Calculated properties

| formula | symmetry | system | functional | remark | surface energy [J/m2] |
|---|---|---|---|---|---|
| dimanganese antimonide(1 0 0) slab | P4/nmm | film thickness 3.9 Å | DFT (r2SCAN) | not the ground state; doubtful: it includes the strain energy of another functional's geometry | 0.7 |
| wurtzite indium monoantimonide(10-10) slab | - | film thickness 8.0 Å | DFT (r2SCAN) | doubtful: it includes the strain energy of another functional's geometry | 0.4 |
| WMo | Cmmm | (010) surface, 11.2 Å film | DFT-PBE | - | 3.1 |
| B2 YRh(1 1 0) slab | Pm-3m | film thickness 9.6 Å | DFT-PBE | doubtful: it includes the strain energy of another functional's geometry | 1.2 |
| monoclinic GaAlO3(0 0 1) slab | - | film thickness 5.5 Å | PET-OMAD-S (machine-learned potential) | - | 1.9 |
| Y2In(11-20) slab | P6_3/mmc | film thickness 8.0 Å | vdW-DF-C09 | - | 1.3 |
| hexagonal La2O2S | P-3m1 | (11-20) surface, 10.2 Å film | DFT (r2SCAN) | doubtful: it includes the strain energy of another functional's geometry | 1.0 |
| ordered Cd0.5Zn0.5Se(11-20) slab | R3m | film thickness 4.2 Å | DFT (LDA) | doubtful: it includes the strain energy of another functional's geometry | 0.4 |
| LaNO4(1 1 0) slab | I4_1/amd | film thickness 5.0 Å | DFT-PBE | - | 0.4 |
| Na2MnCl4 | Pbam | (010) surface, 11.8 Å film | BLYP | doubtful: it includes the strain energy of another functional's geometry | 0.2 |
| cubic indium mononitride(1 1 0) slab | - | film thickness 14.3 Å | LDA (VWN) | doubtful: it includes the strain energy of another functional's geometry | 1.5 |
| LaPd2Ge2(1 0 0) slab | I4/mmm | film thickness 6.6 Å | DFT (r2SCAN) | doubtful: it includes the strain energy of another functional's geometry | 1.3 |